Simulation summary

alpha-gallium(III) nitride, Ca_{Ga}–Mn_{Ga}, charge 0, spin 3/2, about Cs symmetry, nucleus: Ca with 4 N at 2.21 to 2.29 Å, part of the defect, 3.17 Å from the atom with the most spin by HSE06 (remark: the isotropic part lacks core polarization) -> smallest principal ⁴³Ca hyperfine interaction constant by absolute value -0.52 MHz, ⁴³Ca hyperfine tensor eigenvalue of intermediate absolute value -0.73 MHz, Ca-43 hyperfine principal value with the largest modulus -0.91 MHz